Simulation summary

monoclinic BaPt2Al3 [C2/m, #12] by r2SCAN => formation energy from the elements -0.91 eV per atom
trigonal Al3H7S [P3m1, #156] by r²SCAN+rVV10 => effective mass of electrons 1.30 m₀
rhombohedral hafnium nitride iodide (HfNI) [R-3m, #166] by r²SCAN+rVV10 => average Hf Bader charge 2.34 e, average N Bader charge -1.75 e, average I Bader charge -0.58 e
tetragonal TiMnRuSn [I-4m2, #119], 119Sn Mössbauer effect by r2SCAN => δIS (Sn, rel. to CaSnO3 or SnO2) 1.24 mm/s, quadrupole splitting (QS) at the Sn site 0.22 mm/s, tin electric field gradient (Vzz) -2.68 ×10²¹ V/m², asymmetry parameter of the electric field gradient at Sn 0.20
zircon-type PbThV2O8 [I-4m2, #119] by r2SCAN => electron density-of-states effective mass 1.5 m₀, NC (300 K) 4.6e+19 cm^-3, energy separation between the two lowest conduction bands 0.39 eV, effective mass of a hole (m*h) 1.3 m₀, hole DOS effective mass 2.0 m₀, effective density of states in the valence band at 300 K 7.4e+19 cm^-3
tetragonal CaIrGa3 [I4mm, #107] by r2SCAN (remark: metallic, and in good metals electrons carry most of the heat) => Wiedemann–Franz estimate of κe at T = 300 K 28 W/mK, bulk/shear modulus ratio 3.09, compressional wave velocity 3.91 km/s, shear sound velocity 1.86 km/s, average elastic wave velocity vm 2.09 km/s, Debye characteristic temperature 232 K, κL,min 0.59 W/mK
alpha-Gd2NCl3 by HSE06 => calculated band gap 4.73 eV
monoclinic RaPbI4 [C2/m, #12] by r²SCAN+rVV10 => effective mass of electrons in the layer plane 0.40 m₀, electron density-of-states effective mass 0.75 m₀, NC (300 K) 1.6e+19 cm^-3, energy separation between the two lowest conduction bands 0.90 eV, effective mass of a hole (m*h) 1.6 m₀, in-plane hole mass 1.5 m₀
monoclinic La3Mg7Cu4 [C2/m, #12] by r2SCAN => reflectivity (450 nm) 58 %, reflectivity (550 nm) 66 %, reflectivity (633 nm) 67 %, reflectivity (650 nm) 68 %
tetragonal Nb3Mo2Ru [P4/mmm, #123] by r2SCAN => formation energy from the elements -0.21 eV per atom
double perovskite Tb2NiMnO6 by r²SCAN+U => modulus of rigidity 92.3 GPa, E-modulus 239 GPa, transverse contraction ratio 0.30, calculated density 8.03 g/cc, bulk modulus −V(∂P/∂V) 196 GPa, universal anisotropy index (5G_V/GR + KV/KR − 6) 0.18
rhombohedral chromium(III) fluoride (CrF3) [R-3c, #167] by r²SCAN+U shifted to the HSE06 gap => direct absorption edge (α = 1 μm⁻¹) 5.45 eV, calculated absorption onset relative to the band gap 0.14 eV, direct absorption edge (α = 10 μm⁻¹) 6.84 eV, 589 nm absorption coefficient due to k-conserving transitions 0.00 per μm, ideal solar cell efficiency for a 0.5 μm thick absorber with direct absorption only 0.0 %
orthorhombic TiVB2 [Amm2, #38] by r2SCAN => CIE 1976 lightness 74, CIELAB a* 3, b* 0.00, C* value in CIELAB color space 3
cubic Ti3In [Pm-3m, #221] by r2SCAN => average spin moment ms per Ti site including the moments it induces 1.54 μB
La3Sn [I4/mmm] by r2SCAN => CIE 1976 lightness 81, CIELAB a* 0.00, b* 1, C* value in CIELAB color space 1
cubic SrY6Te8 [Fm-3m, #225] by r²SCAN+rVV10 => CIE 1976 lightness 50, CIELAB a* -9, b* -17, C* value in CIELAB color space 20